rhombohedral CrTiSiN (R3m, No. 160), ε_biax = -2% in the (0001) plane
functional: MACE-MPA-0 (machine-learned potential)
elastic strain energy: 6.518 meV per atom
average of the two in-plane principal stresses (tension taken as positive): -4.558 GPa

tetragonal Ti₂MoRu (P4/mmm, No. 123)
functional: DFT (PBEsol)
E_f: -0.4 eV/atom